compound, space group, theory, formation energy per atom [eV per atom]
Zn2SnO4, Cmmm, DFT-r2SCAN, -1.69
TbAsSe, Pnma, DFT-r2SCAN, -1.69